First-principles data

| crystal | space group | functional | energy relative to the composition-weighted average of ScInO3 and YInO3 in their R3c forms [meV/atom] |
|---|---|---|---|
| rhombohedral YSc3In4O12 | R3 | GGA-PBE | 7.835 |
| rhombohedral YScIn2O6 | R3 | SevenNet-0 (machine-learned potential) | 6.135 |